Calculated properties

Sc2TiC3 in P-3m1 / MACE-MPA-0 (machine-learned potential) / minimum optical phonon frequency ω_min at the Γ point (imaginary modes negative): 168.5 1/cm
ordered Hg0.4Zn0.6S0.4Te0.6 in R3m / PBEsol / minimum optical phonon frequency ω_min at the Γ point (imaginary modes negative): 17.20 1/cm
Ru3Co5 in Pmm2 / MACE-MPA-0 (machine-learned potential) / minimum optical phonon frequency ω_min at the Γ point (imaginary modes negative): 106.7 1/cm
ordered Cd0.25Hg0.5Zn0.25Te in R3m / PET-MAD-S 1.6 (machine-learned potential) / minimum optical phonon frequency ω_min at the Γ point (imaginary modes negative): -35.90 1/cm
PuIr3B2 in P6/mmm, under biaxial strain of +1.6% in the (0001) plane / r2SCAN (remark: doubtful) / minimum optical phonon frequency ω_min at the Γ point (imaginary modes negative): 77.51 1/cm
TaW8 in I4/mmm / MACE-MPA-0 (machine-learned potential) / minimum optical phonon frequency ω_min at the Γ point (imaginary modes negative): 120.0 1/cm
SrLi2SiTe4 in I222 / PBEsol / minimum optical phonon frequency ω_min at the Γ point (imaginary modes negative): 46.92 1/cm
ordered KTa0.5Nb0.5O3 in Cm, +2% strain along [001], no Poisson relaxation / r2SCAN / minimum optical phonon frequency ω_min at the Γ point (imaginary modes negative): 67.86 1/cm / average high-frequency dielectric constant: 4.751 / directionally averaged long-wavelength refractive index: 2.180; vs experiment: KTa0.5Nb0.5O3 (alloy): refractive index = 2.275 (film, at 488 nm)
ZnCdSn4O6 in Pm / MACE-MPA-0 (machine-learned potential) / minimum optical phonon frequency ω_min at the Γ point (imaginary modes negative): 33.14 1/cm
Ti2W2CoAl7 in Imm2 / EAM (force field) / minimum optical phonon frequency ω_min at the Γ point (imaginary modes negative): 57.54 1/cm
Ni3Ir2Co5 in P3m1 / PET-OMat-S (machine-learned potential) / minimum optical phonon frequency ω_min at the Γ point (imaginary modes negative): 37.32 1/cm
Cr2AgN in Pmmn / PET-OMat-S (machine-learned potential) (remark: not the ground state) / minimum optical phonon frequency ω_min at the Γ point (imaginary modes negative): 87.06 1/cm
Rb3KHg2Pb2 in Pm / r2SCAN / minimum optical phonon frequency ω_min at the Γ point (imaginary modes negative): 25.75 1/cm
carbon dioxide-III in Cmce, under biaxial strain of +0.75% in the (010) plane / HSE06+D3 / minimum optical phonon frequency ω_min at the Γ point (imaginary modes negative): 54.99 1/cm
Na2UO4 in Pbam, +1.5% shear strain between [100] and [010] / PBEsol / minimum optical phonon frequency ω_min at the Γ point (imaginary modes negative): 55.67 1/cm / average high-frequency dielectric constant: 3.833 / directionally averaged long-wavelength refractive index: 1.958
BaBi2 in Cmcm / PBEsol / minimum optical phonon frequency ω_min at the Γ point (imaginary modes negative): -50.64 1/cm